Calculated properties

crystal & method & remark & ΔE$_{rxn}$ (species adsorbed separately) [eV] \\
\hline
the reaction SiCl* + H* → HCl* + Si* on Si-terminated C49-TiSi2(021) (axes a < c < b) & RPBE//rev-vdW-DF2 & not checked against measurements & 1.36 \\
elementary step SiFCH$_{3}$* → CH$_{3}$* + SiF* on Si-terminated RhSi(011) in the MnP structure (b < a < c setting) & rev-vdW-DF2 & not checked against measurements & 0.12 \\
ring opening of adsorbed cyclo[CCCCHCH] to adsorbed CCHCHCC on the mixed Al/Ir-terminated IrAl(110) surface & rev-vdW-DF2 & not checked against measurements & -0.85 \\
the reaction SiH2Cl* → SiH2* + Cl* on Mo(321) & RPBE//rev-vdW-DF2 & not checked against measurements & -1.06 \\